wurtzite ZnSe (space group P63mc) by PBE0@PBE → calculated band gap Eg 2.88 eV [expt.: band gap = 2.8 eV (wurtzite, 0 K, direct)]
VFeCl₆, nanosheet by r2SCAN+rVV10 → maximum atom-resolved spin moment 3.912 μB
Zr2SnMoTe8 (space group P2/m) by SCAN (remark: not the ground state) → density of electronic states g(E) within roughly 0.4 eV on either side of the Fermi level 0.412 states/eV per atom, degree of spin polarisation around EF 14.20 %, maximum atom-resolved spin moment 1.503 μB
1T-PtSe₂ by DFT-LDA → density of electronic states g(E) within roughly 0.2 eV on either side of the Fermi level 0.250 states/eV per atom
orthorhombic CuAlNBr (space group I2₁2₁2₁), -0.8% biaxial strain in the (001) plane by GGA-PBEsol → volume per atom 16.1 Å³ per atom
Sb2Te3, sheet by GGA-PBE → electron affinity 4.35 eV
orthorhombic CoRuGeSi (space group Pmn2₁) by r2SCAN meta-GGA → net magnetization 0.22 μB per atom
Sr2NF (space group R-3m) by GGA-PBE → bulk modulus K 54 GPa
monoclinic Ge₄SSe₃ (space group Cc) by DFT-LDA → average electron effective mass 0.25 m₀
trigonal HgZnSSe (space group P3m1) by PBE+U → wavenumber of the lowest-lying optical phonon at the Brillouin zone centre (negative if imaginary) 32.09 1/cm
TaSiGe2 (space group R3m) by PBEsol+SOC (remark: doubtful: it includes the strain energy of another functional's geometry) → heat of formation 0.62 eV/atom
hexagonal BaBr₂ (space group P6̄2m) by HSE06@PBE → calculated smallest direct gap 4.885 eV
orthorhombic Si₃Ge₅ (space group Pmm2), +0.75% biaxial strain in the (100) plane by GGA-PBEsol → E(ε) − E(0) 1.310 meV per atom, average of the two in-plane principal stresses (tension taken as positive) 1.304 GPa
AlCo3 (space group P-6m2), on the lattice of FeCo3 by r2SCAN meta-GGA → density of electronic states g(E) within roughly 0.2 eV on either side of the Fermi level 0.674 states/eV per atom, average band velocity magnitude at EF 3.295 10⁵ m/s, degree of spin polarisation around EF -45.50 %, maximum atom-resolved spin moment 1.919 μB
HfZrNbSe6, sheet, +0.75% biaxial strain in its plane by GGA-PBE (remark: doubtful) → density of electronic states g(E) within roughly 0.2 eV on either side of the Fermi level 0.526 states/eV per atom
orthorhombic In₃AlP₂As₂ (space group Pmm2) by GGA-PBEsol (remark: without LO-TO splitting) → top zone-centre optical mode 379 1/cm
SrCdZnAs2 (space group P3m1), +2% biaxial strain in the (0001) plane by r2SCAN+D4 → wavenumber of the lowest-lying optical phonon at the Brillouin zone centre (negative if imaginary) 62.82 1/cm
LiCu4BiO4 (space group C2), -1.5% biaxial strain in the (001) plane by GGA-PBEsol → volume per atom 13.0 Å³ per atom
hexagonal Mg₂PCl (space group P6̄m2) by PET-MAD-S 1.6 (machine-learned potential) → heat of formation -1.13 eV/atom
wurtzite LiBr, -4.5% uniaxial strain along [1-100] by B3PW91 → calculated smallest direct gap 6.580 eV [expt.: unstrained LiBr (Fm-3m): band gap = 7.9 eV]
tetragonal CaAl₂TiO₆ (space group P4/mmm) by MACE-MPA-0 (machine-learned potential) (remark: without LO-TO splitting) → top zone-centre optical mode 871 1/cm
trigonal Al₂NP (space group P3m1) by GGA-PBE → volume per atom 15.2 Å³ per atom
monoclinic GeSi₃O₈ (space group C2), +1% biaxial strain in the (001) plane by GGA-PBEsol → average electron effective mass 0.63 m₀
hexagonal Ge₃Si₃N₈ (space group P6̄), -2.25% biaxial strain in the (0001) plane, other dimensions held by GGA-PBE → average electron effective mass 0.40 m₀
rhombohedral Ga₄AlP₅ (space group R3m), +2.25% shear strain between [11-20] and [1-100] by LAK → hole conductivity effective mass (directional harmonic mean) 0.297 m₀
monoclinic Ge₂SeTe (space group Cm), +1% biaxial strain in the (010) plane by r2SCAN meta-GGA → lattice constant a 7.733 Å, unit-cell edge length b 4.045 Å, length of lattice vector c 7.059 Å, ρ 5.569 g/cm^3, average nearest-neighbor distance ⟨dNN⟩ 2.671 Å, shortest Se nearest-neighbour distance 2.621 Å
tetragonal Ti₂Pt₂SiGe (space group P4̄m2), -0.8% biaxial strain in the (001) plane by GGA-PBE → (001) out-of-plane strain 0.994 %
trigonal AlB₅N₅P (space group P3m1) by rVV10 → volume per atom 10.2 Å³ per atom
MoN (space group P63mc) by revPBE (remark: doubtful) → density of electronic states g(E) within roughly 0.2 eV on either side of the Fermi level 0.763 states/eV per atom, average band velocity magnitude at EF 3.565 10⁵ m/s
rhombohedral ScCl₃ (space group R3̄), +4.5% biaxial strain in the (0001) plane, other dimensions held by PET-OMat-S+D3(BJ) (machine-learned potential) (remark: without LO-TO splitting) → top zone-centre optical mode 326 1/cm
orthorhombic YMn₃Fe₄O₁₂ (space group Immm) by r2SCAN meta-GGA → calculated band gap on the k-point mesh, which may exceed the true gap (0 if below 0.1 eV) 0.34 eV
wurtzite GaN (space group P63mc), +1.5% biaxial strain in the (11-20) plane by PET-MAD-S 1.6 (machine-learned potential) → wavenumber of the lowest-lying optical phonon at the Brillouin zone centre (negative if imaginary) 140.4 1/cm